Calculated properties

r²SCAN predicts that Ni on the Ti site at the (131) twin boundary in C54 TiSi₂ (substituting for Ti 1.0 Å from the boundary plane, one solute atom per 0.73 nm², with a the shortest axis and c the longest) (remark: not checked against measurements) has a segregation energy from a substitutional site in bulk TiSi2 (negative if bound) of -0.74 eV.